Simulation summary

Compound  Space group  Method  Remark  Magnetic moment per atom [μB per atom]
Fr₂SrCdAt₆  P3̄m1, No. 164  r2SCAN+rVV10  -  0.0
Sc₃RhB₂  Pmmm, No. 47  r2SCAN  the magnetic order is undecided  0.0
Fe₄VSe₅  P2₁/m, No. 11  r2SCAN+rVV10  the magnetic order is undecided  0.0
AgGa₃As₂Se₂  P4̄m2, No. 115  r2SCAN  -  0.0
ZrTaMn₃Ni  R3m, No. 160  r2SCAN  -  1.3
BiHg₃SeS₃Br  P2₁3, No. 198  r2SCAN+rVV10  -  0.0
Sc₄Mo₂C₃O₃  P3̄m1, No. 164  r2SCAN  -  0.0
MnMoO₄  I4₁md, No. 109  r2SCAN+U  -  0.8
B2TeS2  P1  r2SCAN+rVV10  -  0.0
Bi2ZrO5  P2  r2SCAN+rVV10  -  0.0
Fe₄AlGeO₈  P2₁, No. 4  r2SCAN  -  1.2
Ga₂IrO₅  C2/c, No. 15  r2SCAN  -  0.0
Ti₂CO₂  Pmn2₁, No. 31  r2SCAN+rVV10  -  0.0
cinnabar-type HgTe  -  r2SCAN+rVV10  -  0.0
In2HfTi2Mo4S14  P21  r2SCAN  the magnetic order is undecided  0.0
Y₆B  Pmma, No. 51  r2SCAN  the magnetic order is undecided  0.5